Calculated properties

According to r2SCAN+U, SrLaNiO4 (Cmcm, No. 63) has a nearest neighbours (Ni–O) of 1.91 Å, a nearest neighbours (La–O) of 2.40 Å and a nearest neighbours (Sr–O) of 2.45 Å.

At the r²SCAN level, dihafnium nitride (P-3m1, No. 164) shows an absorption of a small sphere in water (400 to 700 nm) of 16 μm²/μm³ and an absorption of a small sphere in water (700 to 1350 nm) of 7.7 μm²/μm³.

At the r²SCAN level, Sc2ZrCo5B2 (P4/mbm, No. 127) shows a volume of 12 Å³/atom.

According to r²SCAN, Sr2BiSnO6 (P2_1/c, No. 14) has a computed band gap of 0.0 eV.

At the r2SCAN+rVV10 level, Ba4Te3S (P2/c) shows an electrons per atom (filled shells, Ba 5p) of 6.0, a band centre from the valence band top (filled shells, Ba 5p) of -12.47 eV, an electrons per atom (filled shells, Te 5s) of 1.9, a band centre from the valence band top (filled shells, Te 5s) of -9.26 eV, an electrons per atom (filled shells, Te 5p) of 5.4 and a band centre from the valence band top (filled shells, Te 5p) of -0.95 eV.

According to r²SCAN, LaMgPt (Pnma) has a permittivity at 633 nm (ε1) of -4.0 and a permittivity at 633 nm (ε2) of 16.

At the r²SCAN level, LaYAu2Si2 (P-3m1, No. 164) shows a permittivity at 633 nm (ε1) of -3.1 and a permittivity at 633 nm (ε2) of 15.

At the r²SCAN level, Mg4Pt15Al (P4/mmm, No. 123) shows a mean Bader charge (Mg) of 1.66 e, a mean Bader charge (Pt) of -0.59 e and a mean Bader charge (Al) of 2.18 e.